* near-interface Al_In plus F in an a-HfO₂/a-In₂O₃ stack, in the amorphous In₂O₃, 0.3 Å away from interface 1: HSE06 (remark: one site in one model; shallow levels aren't counted; the passivant doesn't stay bonded at the defect; includes a wider rearrangement of the stack; its depth differs with its charge) stable charge state q at E_F = E_V (amorphous In₂O₃) 1 e, defect charge state with the Fermi level at the conduction band edge of amorphous In₂O₃ -1 e